DFT results

Compound & Space group & Theory & Mean atomic volume [Å³ per atom] \\
\hline
monoclinic InGa$_{3}$P$_{3}$As & Cm & DFT (PBEsol) & 22.0 \\